Computed values

According to DFT-PBE, the (11-20) LuNi3Sb3Y2 surface [P3m1] (film 9.0 angstroms in thickness) has an EA of 3.5 eV.

At the MACE-MPA-0 (machine-learned potential) level, EuS [Fm-3m] shows a ΔHf of -2.2 eV atom⁻¹. In the lab, it shows a formation enthalpy of -443.5 kJ/mol.

According to DFT-PBE, a neutral In-on-P antisite (site 2 of 3) in In4Ga2P3As3 [P1] (24-atom cell, from the pure elements) (remark: doubtful) has a defect formation enthalpy ΔHf of 1.8 eV.

According to DFT-r2SCAN, the (11-20) C4Si3Ta surface [P3m1] (film 6.3 angstroms in thickness) has a valence band maximum below the vacuum level of 4.7 eV.

At the r2SCAN+rVV10 level, Bi substituting for Se (site 1 of 2) in Mo2S2SeTe [P3m1] (1 in 6) shows a substitutional energy of 2.2 eV.

At the SevenNet-0+D3(BJ) (machine-learned potential) level, γ-InSe [R3m] shows a cell volume per atom of 30 Å³/atom.

At the DFT-PBE level, the point defect V_Ti^0 (site 1 of 2) in HfO8Ti2Zr [I-4] (supercell of 24 atoms) shows an average displacement of first-nearest-neighbor atoms away from the defect site of 0.189 Å and a maximum atomic displacement in the host lattice of 0.290 Å.

At the DFT-r2SCAN level, the point defect Ge_Si^0 (next to 5 Ge, 4 Mo and 1 W) in Ge2MoSi2W [P4mm] (supercell of 24 atoms) shows a DOS within ~0.4 eV of EF of 0.150 states/eV per atom.

According to DFT-PBEsol, the point defect V_In^0 in AlInO3 [C2/m] (supercell of 30 atoms) has a total spin magnetic moment of the cell of 2.999 μB and a largest on-site spin moment of 0.534 μB.

According to DFT-PBEsol, the (110) MoSi2-type Ni2Ta surface (film 6.7 angstroms in thickness) has a DOS within ~0.2 eV of EF of 0.659 states/eV per atom.

At the DFT-PBE level, the (11-20) CoCu surface [P-6m2] (film 3.7 angstroms in thickness) shows a work function Φ of 4.5 eV.

At the DFT-r2SCAN level, EuSi4Sr [I-4m2] shows a net spin moment of 1.1 Bohr magnetons per atom.

At the PW91 level, Ag3HgLi12 [Pm-3m] shows a cell volume per atom of 16 Å³/atom.

At the PBE0 level, ordered Hf0.5Ti0.5S2 [P-3m1] shows a theoretical maximum bandgap in the neighbourhood of the Fermi energy of 1.555 eV and a theoretical energy of the lowest unoccupied state relative to the highest occupied state of 1.555 eV.

According to DFT-r2SCAN, LaO8TaTi2 [I-4m2] has a cell volume per atom of 13 Å³/atom.

At the DFT-r2SCAN level, the (11-20) Co2NiSi6 surface [P-3m1] (film 3.8 angstroms in thickness) shows a work function Φ of 4.8 eV.